First-principles data

ZnRh2LaSi(101) slab (P4/nmm, #129), terminated by a half-occupied layer of La, with RhZn beneath; r2SCAN; work function 3.09 eV
Mn6ZrGe6(0001) slab (P6/mmm, #191), Ge-terminated, with 3 Mn beneath; r2SCAN; work function 4.65 eV